Computed values

## CaMg2Al2Se6 (P1)
optB86b-vdW results
remark: doubtful: it includes the strain energy of another functional's geometry
energy of mixing from Mg3Al2Se6 and Ca3Al2Se6 in the R3 structure: 24.12 meV/atom